3C-SiC, C interstitial (C_i), 3C polytype, charge +1, spin 1/2, about D2 symmetry, nucleus: Si with 4 C at 1.88 to 1.90 Å, 3.49 Å from the atom with the most spin, mean of 4 alike; r2SCAN on HSE06 geometries (remark: the isotropic part lacks core polarization); A_iso(²⁹Si): -2.44 MHz; anisotropic ²⁹Si hyperfine constant b (A∥ = a + 2b): -0.37 MHz
diamond cubic Si (Fd-3m), interstitial Re, charge -1, spin 1, about Td symmetry, nucleus: Si with 4 Si at 2.36 Å, 6.08 Å from the atom with the most spin, mean of 24 alike; HSE (remark: sensitive to the k-mesh; the isotropic part lacks core polarization); A_iso(²⁹Si): -4.26 MHz; anisotropic ²⁹Si hyperfine constant b (A∥ = a + 2b): -0.28 MHz